First-principles data

With DFT (PBEsol), we obtain for the Au<sub>Pd</sub> defect in Ag4 Cu1 Pd1 Sn2 (Pm) (1 in 4) a density of states N(E) averaged over approximately E<sub>F</sub> ± 0.4 eV of 0.298 states/eV per atom.

With DFT (PBEsol), we obtain for a (001)-oriented surface of rutile (titanium dioxide) (7.4 Å film) a surface formation energy of 1.78 J m-2. Measurements on TiO2 (rutile, P42/mnm) find a mean surface energy of 2.2 J/m² (calorimetry).

With PBE+D3(BJ), we obtain for a two-dimensional crystal of Ga2 Se1 Te1 (P-3m1) (2 layers) an average nearest-neighbor distance of 2.513 Å, a z<sub>max</sub> − z<sub>min</sub> of the atomic positions of 12.94 Å and an average interlayer distance d of 7.918 Å.

Calculations on the (100) surface of FeCoSi4 (C2/m) (12.3 Å film) with DFT (PBEsol) (remark: doubtful) yield a surface formation energy of 1.65 J m-2.

With DFT (PBE), we obtain for Ta1 W1(100) surface (Cmmm) (6.4 Å film) a WF of 3.97 eV.

With DFT-LDA, we obtain for In3 Ni2(0001) surface (P-3m1) (5.2 Å film) a surface formation energy of 1.24 J m-2.

Calculations on the V<sub>Hf</sub><sup>0</sup> defect in Hf3 N4 Ti1 (Pm-3m) (32-atom cell, from the pure elements) with DFT (PBE) (remark: doubtful) yield an E<sub>form</sub> of 2.56 eV.

Calculations on Mg2 S1 Se1(110) surface (P4/mmm) (13.3 Å film) with r2SCAN+rVV10 (remark: doubtful: it includes the strain energy of another functional's geometry) yield a surface formation energy of 0.54 J m-2.

Calculations on Sn substituting for Sb (3-fold site) in a sheet of Sb2S3 (1 in 12) with HSE06 hybrid DFT yield a calculated widest DOS gap near the Fermi level E<sub>F</sub> of 0.851 eV, a calculated E<sub>LUMO</sub> − E<sub>HOMO</sub> of 0.646 eV and a maximum local spin moment of 0.259 Bohr magnetons.

Calculations on the (100) surface of HfO2 (Pca21) (10.5 Å film) with DFT-LDA yield a CBM depth below vacuum of 3.33 eV. Experiment gives HfO2 (phase not stated) an electron affinity of 2.5 eV.

Calculations on the V<sub>Al</sub><sup>0</sup> defect (6-fold site) in Al1 N3 Sc1 Y1 (Pm) (24-atom cell, from the pure elements) with SCAN (remark: doubtful: it includes the strain energy of another functional's geometry) yield an E<sub>form</sub> of 8.28 eV.

Calculations on Al1 B1 N2 (Pmc2<sub>1</sub>) with DFT-LDA (remark: doubtful: it includes the strain energy of another functional's geometry) yield a heat of formation of -1.46 eV atom⁻¹.

Calculations on Bi1 Sb1 Sn1 Te4 (R3m) with rev-vdW-DF2 yield a calculated widest DOS gap near the Fermi level E<sub>F</sub> of 0.230 eV and a calculated E<sub>LUMO</sub> − E<sub>HOMO</sub> of 0.230 eV.

Calculations on TiAl4 (C2/m) with DFT (PBE) yield a heat of formation of -0.19 eV atom⁻¹.

With DFT (PBE), we obtain for a two-dimensional crystal of antimony selenide (Sb<sub>2</sub>Se<sub>3</sub>) (Pnma) (2 layers) a calculated lowest direct band-gap energy E<sub>dir</sub> of 0.917 eV. Measurements on bulk Sb2Se3 (orthorhombic, Pnma) find a smallest direct gap of 1.17 eV (298 K).

Calculations on a two-dimensional crystal of Se1 Te1 Zr1 (R3m) (1 layer) with DFT (PBE) (remark: doubtful: it includes the strain energy of another functional's geometry) yield a heat of formation of -1.01 eV atom⁻¹.